Calculated properties

Task: estimate the DFT-r2SCAN result for the H-O pair (H$_{\mathrm{i}}$–O$_{\mathrm{i}}$) in C-type Y$_2$O$_3$ (charge +1, atom: Y with 7 O at 2.23 to 2.37 Å and 1 H at 2.35 Å, 2.3 Å from the defect).
Answer: Y Bader charge q (ground state) 2.20 e and Bader charge difference Δq of Y (defective minus pristine crystal) 0.00 e